Calculated properties

Formula  Space group  Case  Theory  Enthalpy of solution of Ag substituting for N [eV]  Solution energy of Ag on the N site at saturation [eV]  Misfit volume of substitutional silver on the nitrogen sublattice [Å^3]
N2 Zr3  R-3c  dilute solid solution of silver  r2SCAN meta-GGA  3.53  3.60  21.7